HfTi3C2N2 [Pmm2] / PBEsol / density of states within about 0.2 eV of the Fermi energy: 0.273 states/eV per atom
Li2AuBi [F-43m] / PBEsol / density of states within about 0.2 eV of the Fermi energy: 0.122 states/eV per atom